low-density a-InGaZnO4 model with ρ = 4.75 g·cm⁻³, O atom (bonded to 3 Ga; 2.68 Å from the defect) at interstitial H (charge -1; as H on metal; nearest metals Ga at 1.6 Å, In at 2.3 Å, Zn at 2.7 Å, Ga at 3.0 Å and Ga at 3.0 Å); HSE06 on r2SCAN geometries (remark: such values missed their lab check; a learned potential made the glass; usually not the lowest form at this charge; includes a lasting rearrangement of the glass); quadrupole coupling C_Q of ¹⁷O: 3.17 MHz